Formula  Case  Functional  Remark  Result
hydroxylated α-Al₂O₃(0001) surface with 15.3 bridging OH groups per nm²  band of the Hf-O stretch of O bonded to two Al and Hf (mixed with the Al-O stretch of O bonded to two Al and Hf; one mode per cell) at the reacting site after the step O-H* + HfBr4 → O-HfBr3* + HBr, 1.4 nm² cell  DFT (PBEsol)  such values missed their lab check in r2SCAN+rVV10; the product may have lower forms  ω_harm 739 cm⁻¹
SiHCl₃* dissociation to SiCl₃* + H* on the (111) face of Si-terminated CoSi₂ carrying 3.6 CO per nm²  1.12 nm² cell  harmonic transition-state theory on rev-vdW-DF2  this method missed its lab check on clean surfaces' barriers; may be too fast, as any rise to the separated fragments isn't counted  log10 kf(200 °C) in s⁻¹ 3.7; log10 kf(300 °C) in s⁻¹ 5.2; log10 kf(400 °C) in s⁻¹ 6.3; log10 of the reactive sticking coefficient at 300 °C, neglecting site blocking by the layer -7.1
Hf on Si's site near the interface of pseudomorphic Si0.75Ge0.25 on Si(001)  2.0 Å into the Si from interface 1, at a site bonded to 4 Si  HSE06 hybrid DFT  one site in one model; shallow levels aren't counted  stable charge state across the Si₀.₇₅Ge₀.₂₅ band gap 0.00 e
polar orthorhombic ZrO₂ doped with 3.12% Sr (cation-site basis) with both compensating (1.56%) and uncompensated (1.56%) vacancies on the O sites  stress-free, one quasi-random Zr31SrO62 cell  DFT-LDA  not checked against measurements  Hill bulk modulus, BH 211 GPa; Hill-averaged shear modulus 99 GPa
O vacancy with added 2 H near the interface of SiO2 on the polar faces of 4H-SiC  2.6 Å into the amorphous SiO2 from interface 1, the Si face, (0001), of 4H-SiC against SiO2  r2SCAN meta-GGA  one site in one model; not checked against measurements  binding energy (positive if bound) relative to 2 separate atoms of interstitial H 4.1 Å into the amorphous SiO2 (Fermi level at mid-gap of 4H-SiC) 3.07 eV; binding energy (positive if bound) relative to 2 separate atoms of interstitial H 4.1 Å into the amorphous SiO2 (Fermi level at the CBM of 4H-SiC) 2.82 eV
(0001) face of bare ruthenium  ordered monolayer of the sulfonic acid C10H5F17O3S (R-SO3H → RSO3* + ½ H2, R = 1H,1H,2H,2H-perfluorodecyl), 2.65 molecules per nm², 1 per cell  rev-vdW-DF2  this kind of calculation missed its lab check  monolayer thickness d between the uppermost atoms of the uncoated substrate and of the molecules, neglecting H 12.8 angstrom
first TS of aqueous HO₂⁻-mediated Si-Si bond oxidation in the silicon model cluster Si(SiH₃)(OH)₂-SiH₃  4 further explicit waters, etchant at 1 mol/L, multistep oxidation; at this point: Si-O forms  B3LYP-D4/C-PCM  -  Si–Si(leaving group) distance 2.346 angstrom; imaginary frequency (absolute value) 64 cm⁻¹; interatomic distance r(Si-O) for the developing bond 2.310 angstrom; angle between the forming bond and the leaving-group bond 77 deg
aqueous oxidation of the Si-H bond of Si-H at a corner of a ten-atom cage cut from silicon and capped with H, as on a (111) face (a cluster model of silicon) by ClO⁻  3 further explicit waters, etchant at 1 mol/L, multistep oxidation  ωB97M-V/SMD//B3LYP-D4  this method missed its lab check  Gibbs free energy of association of the separated reactants into the reactant complex at 25 °C 34.8 kJ/mol; Gibbs free energy of the first transition state (Si-O bond formation) relative to the separated reactants at 25 °C 53.4 kJ/mol; free energy of the adduct intermediate relative to the isolated reactants at 25 °C 41.2 kJ/mol; free energy of the second transition state with respect to the isolated reactants, H–O bond making, Si–H bond breaking and O–Cl bond breaking, 25 °C 94.0 kJ/mol; G_rel of the product complex (25 °C, reference: infinitely separated reactants) -361.4 kJ/mol